Simulation summary

Compound & Space group & Theory & Remark & Result \\
\hline
SrPtO3 & P6322 & r²SCAN+D3(BJ) & - & reciprocal of the direction-averaged inverse hole effective mass 2.187 m0; highest phonon frequency at q = 0 for the cell used in the calculation 636.1 cm-1 \\
Cs2AgAuTe2 & P-6m2 & HSE & doubtful: the gap is so narrow that the bands may be inverted & reciprocal of the direction-averaged inverse hole effective mass 0.054 m0 \\
tetragonal GaBiAg2S4 & I-4, no. 82 & r²SCAN & - & reciprocal of the direction-averaged inverse hole effective mass 0.738 m0 \\
tetragonal BiIr2Ti2Sb & P-4m2, no. 115 & LDA & - & reciprocal of the direction-averaged inverse hole effective mass 0.520 m0; Voigt–Reuss–Hill shear modulus 58.48 GPa; modulus of elasticity (Hill average) 157.5 GPa; elastic stiffness constant C11 251.3 GPa; elastic stiffness constant C12 128.2 GPa \\
monoclinic Na2KPOS3 & Cm, no. 8 & GGA-PBEsol & - & reciprocal of the direction-averaged inverse hole effective mass 1.192 m0; Voigt–Reuss–Hill shear modulus 11.62 GPa; modulus of elasticity (Hill average) 30.10 GPa; Hill-averaged Poisson ratio 0.295; longitudinal sound velocity v_l (polycrystalline) 4.281 km/s \\
MgAl2SeSTe2 & P1 & r²SCAN & doubtful & reciprocal of the direction-averaged inverse hole effective mass 0.587 m0 \\
tetragonal TlKH2F4 & I422, no. 97 & vdW-DF2 & - & reciprocal of the direction-averaged inverse hole effective mass 1.043 m0 \\
rhombohedral RhLuH6 & R-3m, no. 166 & PBEsol+U+SOC & - & reciprocal of the direction-averaged inverse hole effective mass 0.191 m0 \\